First-principles data

| Formula | Symmetry | Functional | Result |
|---|---|---|---|
| LaPtAlGe2 | I4mm, #107 | hybrid DFT (HSE06) | theoretical electronic band gap 0.00 eV |
| Sr2AgAu3Sn4 | P-4m2 | DFT (r2SCAN) | number of 5p electrons per tin atom in filled states 3.2; tin 5p band centre (filled states only, Fermi level at zero) -2.86 eV |
| Cs2RbMgH5 | Immm, #71 | DFT (r2SCAN) | E_above_hull 34 meV per atom; cohesion energy 2.00 eV/atom; D_calc 3.34 g/cm³ |
| LaCe3Se4 | Cmmm, #65 | r2SCAN+rVV10 | volume 27.4 A^3/atom |
| CuAuF6 | P21/c, #14 | DFT (r2SCAN) | modulus of rigidity (G) 23.7 GPa; Young's modulus 55.4 GPa; ν 0.17; D_calc 5.78 g/cm³; bulk modulus of elasticity 26.5 GPa; universal elastic anisotropy index 3.8 |
| RbLiPbBr4 | P21/m | r2SCAN+rVV10 | hole effective mass along b 1.4 mₑ; hole effective mass at 16° from the a* axis 2.1 mₑ; hole effective mass at 16 degrees from the crystallographic c direction 4.7 mₑ |
| Pt2SbAs | P3m1 | DFT (r2SCAN) | number of 5d electrons per platinum atom in filled states 8.9; platinum 5d band centre (filled states only, Fermi level at zero) -3.49 eV; number of 5s electrons per antimony atom in filled states 1.7; antimony 5s band centre (filled states only, Fermi level at zero) -9.50 eV; number of 5p electrons per antimony atom in filled states 3.1; antimony 5p band centre (filled states only, Fermi level at zero) -3.68 eV |
| Na2CaPaS4 | P2/m, #10 | DFT (r2SCAN) | electron effective mass for density of states calculations 4.0 mₑ; Nc at 300 K 2e+20 cm⁻³; spacing of the two lowest conduction bands in the spin channel of the CBM 0.15 eV; density of states effective mass of holes 25 mₑ; effective valence band density of states (300 K) 3.1e+21 cm⁻³; energy separation to the next valence band of the same spin 2.05 eV |
| HfPd9Zn2 | P4/mmm, #123 | DFT (r2SCAN) | formation energy -0.52 eV/atom |
| Rb2RaU2O7 | I4/mmm, #139 | r2SCAN+U | electron effective mass for density of states calculations 9.0 mₑ; Nc at 300 K 6.8e+20 cm⁻³; spacing of the two lowest conduction bands in the spin channel of the CBM 0.00 eV; density of states effective mass of holes 38 mₑ; effective valence band density of states (300 K) 5.8e+21 cm⁻³; energy separation to the next valence band of the same spin 0.00 eV |
| C6H14N4 | C2/c | r2SCAN+rVV10 | elastic stiffness constant C11 13.7 GPa; elastic stiffness constant C12 10.7 GPa; elastic stiffness constant C13 6.4 GPa; elastic stiffness constant C22 11.8 GPa; elastic stiffness constant C23 6.3 GPa; elastic stiffness constant C33 50.2 GPa |
| Ti3Co2Ir | P4/mmm, #123 | DFT (r2SCAN) | avg. Im ε_inter for λ from 800 to 2500 nm 27 |
| CaRh2GaSn | P4/nmm, #129 | DFT (r2SCAN) | dNN(Rh–Ga) 2.46 Å; dNN(Rh–Sn) 2.64 Å; dNN(Ca–Rh) 3.14 Å |
| CsBaNbO4 | P21/m, #11 | r2SCAN+rVV10 | mean Bader basin volume V_Bader of Cs 37.8 Å^3; mean Bader basin volume V_Bader of Ba 25.7 Å^3; mean Bader basin volume V_Bader of Nb 11.7 Å^3; mean Bader basin volume V_Bader of O 19.6 Å^3 |
| ScNiGa4 | Cmcm, #63 | DFT (r2SCAN) | number of 3d electrons per scandium atom in filled states 1.9; scandium 3d band centre (filled states only, Fermi level at zero) -2.27 eV; number of 3d electrons per nickel atom in filled states 8.9; nickel 3d band centre (filled states only, Fermi level at zero) -2.49 eV; number of 4s electrons per gallium atom in filled states 1.1; gallium 4s band centre (filled states only, Fermi level at zero) -6.79 eV |
| MgCoP2O7 | C2 | r2SCAN+U shifted to the HSE06 gap | long-wavelength index of refraction 1.67; high-frequency dielectric constant 2.79; n at 589 nm 1.68; birefringence Δn at long wavelengths 0.011; birefringence at 589 nm 0.012; Abbe's number 69 |